First-principles data

compound & space group & case & theory & remark & result \\
\hline
BaSn$_3$O$_4$ & P$\bar{6}$2c & absolute temperature 600 K & DFT-r2SCAN & - & lattice thermal conductivity along the a axis 0.99 W/(m·K); lattice contribution to the b-axis thermal conductivity 0.99 W/(m·K); lattice thermal conductivity along the c axis 3.4 W/(m·K) \\
BiSeI & Pnma & - & r2SCAN with spin–orbit coupling & The undoped crystal's own electrons and holes change the coefficient by 10 μV/K or more up to 10¹⁸ per cm³ at 900 K, and the second set's often at heavier doping and lower temperature too. Those values hang on the gap, and on giving electrons and holes the same relaxation time. r2SCAN usually makes a gap too narrow. HSE06 gives these bands a gap of 1.39 eV & intrinsic Seebeck coefficient at 600 K with DOS scattering -643 μV/K; intrinsic Seebeck coefficient at 900 K with DOS scattering -512 μV/K \\
cubic BP & - & - & DFT-r2SCAN & - & electron Fröhlich parameter α$_e$ 0.007; binding energy of the electron polaron 0.76 meV; polaronic electron mass 0.32 m_0; Fröhlich α (holes) 0.008; hole polaron binding energy 0.82 meV; polaron-renormalised hole mass 0.39 m_0 \\
BaY$_2$Si$_2$O$_7$F$_2$ & P$\bar{1}$ & absolute temperature 300 K & DFT-r2SCAN & - & cubic-to-harmonic force ratio in percent at classical thermal displacements 14; 100 × τ$_{4ph}$⁻¹/τ$_{total}$⁻¹ for heat-carrying modes 7; wave-like tunneling share of κ$_L$ in percent 13 \\
SrAlRuO$_6$ & P312 & - & DFT-r2SCAN & may be too low, without LO-TO splitting & phonon cut-off frequency ν$_{max}$ 748 cm-1 \\
Ge2SeS & P21/m & - & r2SCAN with spin–orbit coupling & The undoped crystal's own electrons and holes change the coefficient by 10 μV/K or more up to 10¹⁸ per cm³ at 900 K, and the second set's often at heavier doping and lower temperature too. Those values hang on the gap, and on giving electrons and holes the same relaxation time. r2SCAN usually makes a gap too narrow. HSE06 gives these bands a gap of 1.52 eV & n$_i$ at 600 K 1e+15 per cm³; n$_i$ at 900 K 1.1e+17 per cm³ \\
Sr$_2$PtZrO$_6$ & Fm$\bar{3}$m & - & DFT-HSE06 & - & electronic dielectric constant 4.72; optical refractive index 2.17; optical birefringence 0.000; reflectance in the transparent region below the gap 0.136; electronic contribution to the polarizability 17.4 Å³ per formula unit \\
AgZn$_2$GaSe$_4$ & Pm & holes & HSE06 with spin–orbit coupling & - & peak thermoelectric power factor per relaxation time at 300 K 4.7 ×10¹⁰ W/(m K² s); peak thermoelectric power factor per relaxation time at 600 K 14 ×10¹⁰ W/(m K² s); peak thermoelectric power factor per relaxation time at 900 K 23 ×10¹⁰ W/(m K² s) \\
Zn$_2$OSe & I$\bar{4}$2d & - & r2SCAN with spin–orbit coupling & The undoped crystal's own electrons and holes change the coefficient by 10 μV/K or more up to 10¹⁸ per cm³ at 900 K, and the second set's often at heavier doping and lower temperature too. Those values hang on the gap, and on giving electrons and holes the same relaxation time. r2SCAN usually makes a gap too narrow. HSE06 gives these bands a gap of 1.80 eV & intrinsic Seebeck coefficient at 900 K with DOS scattering -561 μV/K \\
Ba$_3$Ge$_2$N$_2$ & P2$_1$/m & holes & HSE06 with spin–orbit coupling & - & thermopower at 900 K for a doping level of 1e+18 cm⁻³ -15 μV/K; thermopower at 900 K for a doping level of 1e+19 cm⁻³ -16 μV/K; thermopower at 900 K for a doping level of 1e+20 cm⁻³ -16 μV/K; thermopower at 900 K for a doping level of 1e+21 cm⁻³ -25 μV/K \\
Ag$_2$SeF$_6$ & C2/m & - & DFT-r2SCAN & has imaginary modes; without LO-TO splitting & maximum zone-center phonon frequency (no LO-TO splitting) 518 cm-1 \\
MgAl2VO6 & P1 & at 600 K & r2SCAN+U & - & phonon frequency below which 50% of the heat is carried 119 cm-1; phonon frequency below which 90% of the heat is carried 309 cm-1 \\
Sr$_4$SbNTe & Cmcm & holes & HSE06 with spin–orbit coupling & - & peak thermoelectric power factor per relaxation time at 300 K 4.8 ×10¹⁰ W/(m K² s); peak thermoelectric power factor per relaxation time at 600 K 16 ×10¹⁰ W/(m K² s); peak thermoelectric power factor per relaxation time at 900 K 30 ×10¹⁰ W/(m K² s) \\
marcasite-type FeSe$_2$ & Pnnm & absolute temperature 600 K & DFT-r2SCAN & - & a-axis κ$_{ph}$ within one 100 nm crystallite 11 W/(m·K); intragranular κ$_{lat}$ along the b axis (grain size 100 nm) 9.4 W/(m·K); κ$_L$ ∥ c (within one 100 nm grain) 11 W/(m·K) \\
perovskite DyGaO$_3$ & - & - & DFT-r2SCAN & - & phonon cut-off frequency ν$_{max}$ 680 cm-1; average phonon frequency 340 cm-1; Debye temperature Θ$_D$ based on the mean phonon frequency ⟨ω⟩ 651 K; largest phonon band gap 33 cm-1; energy of zero-point lattice vibrations 63.2 meV atom⁻¹; c$_V$(298 K) 0.348 J/(g K) \\
W$_3$Mo & Fm$\bar{3}$m & - & DFT-r2SCAN & - & temperature coefficient of resistance (TCR) at 300 K 0.37 % per K; resistivity ρ at T = 77 K 0.73 μΩ-cm; 300 K resistivity of a 8 nm line along the most conductive of the three axes 17 μΩ-cm; current-weighted MFP at 300 K 16 nm; transport relaxation time τ$_{tr}$ (Drude model, 300 K) 16 fs; electron thermal conductivity k$_e$ at 300 K (WF law) 120 W/(m·K) \\
Ga$_2$ZrI$_6$ & R$\bar{3}$ & absolute temperature 300 K & r2SCAN+rVV10 & - & median heat-carrier MFP 7.8 nm; thermal-conductivity-weighted median phonon group velocity 1.1 km/s; median lifetime of heat-carrying phonons 6.4 ps \\
Co$_2$C & Pnnm & - & DFT-r2SCAN & - & average on-site IFC (Co) 223 N/m; average on-site IFC (C) 259 N/m \\
Li$_3$CeSb$_2$ & P$\bar{3}$m1 & - & DFT-r2SCAN & without LO-TO splitting & maximum zone-center phonon frequency (no LO-TO splitting) 373 cm-1 \\
NaGe$_2$N$_3$ & Cmc2$_1$ & n-type carriers & HSE06 with spin–orbit coupling & - & thermopower at 600 K for a doping level of 1e+18 cm⁻³ -422 μV/K; thermopower at 600 K for a doping level of 1e+19 cm⁻³ -230 μV/K; thermopower at 600 K for a doping level of 1e+20 cm⁻³ -79 μV/K \\
WO(PO$_4$) & P2$_1$2$_1$2$_1$ & - & r2SCAN+U & without LO-TO splitting & maximum zone-center phonon frequency (no LO-TO splitting) 1242 cm-1 \\
LaBN$_2$ & P$\bar{1}$ & - & DFT-r2SCAN & without LO-TO splitting & maximum zone-center phonon frequency (no LO-TO splitting) 1215 cm-1 \\
YSeS & Immm & - & r2SCAN with spin–orbit coupling & The undoped crystal's own electrons and holes change the coefficient by 10 μV/K or more up to 10¹⁸ per cm³ at 600 K and up to 10²⁰ at 900 K, and the second set's often at heavier doping and lower temperature too. Those values, of which some even have their sign reversed, hang on the gap, and on giving electrons and holes the same relaxation time. r2SCAN usually makes a gap too narrow. HSE06 gives these bands a gap of 1.24 eV & intrinsic σ/τ at 600 K 0.037 ×10¹⁸ per Ω m s; intrinsic σ/τ at 900 K 0.58 ×10¹⁸ per Ω m s \\
Pd$_3$P$_2$Se$_6$S$_2$ & P$\bar{3}$m1 & n-type carriers & r2SCAN with spin–orbit coupling & - & thermopower at 900 K for a doping level of 1e+18 cm⁻³ -684 μV/K; thermopower at 900 K for a doping level of 1e+19 cm⁻³ -488 μV/K; thermopower at 900 K for a doping level of 1e+20 cm⁻³ -297 μV/K; thermopower at 900 K for a doping level of 1e+21 cm⁻³ -131 μV/K \\